We ran PBE+D3 on ordered InSe0.5S0.5 (No. 186) and found that its electron effective mass is 0.11 mₑ.
When thortveitite (Sc2Si2O7) (C2/m) is calculated with DFT (PBEsol) (remark: doubtful: the differences between the cells may be largely numerical noise or rounding), the electron effective mass is 1.97 mₑ.
When SnPbZrTiO6 (Imm2) (+2.4% biaxial strain in the (001) plane) is calculated with DFT (PBEsol) (remark: doubtful), the electron effective mass is 0.91 mₑ.
We ran DFT (r2SCAN) on GaAl2B3P6 (P3m1) and found that its electron effective mass is 0.40 mₑ.
We ran DFT (PBE) on cubic perovskite barium zirconate (at 9 GPa) and found that its electron effective mass is 0.48 mₑ.
When ordered Ga0.5Al0.5P (No. 156) is calculated with DFT (PBE) (remark: doubtful), the electron effective mass is 0.15 mₑ.
We ran DFT (PBEsol) on Y2O3 (P21/m) (-0.75% biaxial strain in the (010) plane) and found that its electron effective mass is 0.97 mₑ.
When ScGaAlN3 (No. 156) (+5.4% shear strain between [1-100] and [11-20]) is calculated with DFT (LDA), the electron effective mass is 0.44 mₑ.
We ran DFT (PBEsol) on La5AlO9 (No. 146) (remark: doubtful) and found that its electron effective mass is 3.01 mₑ.
We ran DFT (PBEsol) on arsenic pentoxide (No. 43) (+2.4% biaxial strain in the (100) plane, other dimensions held) and found that its electron effective mass is 0.46 mₑ.
We ran LAK on PbGeSi2N4O2 (P1) and found that its electron effective mass is 0.58 mₑ.
When ordered Cd0.4Zn0.6S0.8Se0.2 (No. 160) (at 1 GPa) is calculated with DFT (r2SCAN), the electron effective mass is 0.17 mₑ.
When Mg4TeSeS2 (Cm) is calculated with PW91, the electron effective mass is 0.24 mₑ.
When gamma-TaNO (+1.6% uniaxial strain along [001], other dimensions held) is calculated with DFT (PBEsol), the electron effective mass is 1.13 mₑ.
When ordered Cd0.25Mg0.75O (No. 156) (+1.8% shear strain between [0001] and [11-20]) is calculated with PBEsol+D3, the electron effective mass is 0.30 mₑ.
When ordered Hf0.75Zr0.25O2 (No. 25) (+1% uniaxial strain along [001]) is calculated with DFT (LDA), the electron effective mass is 0.92 mₑ.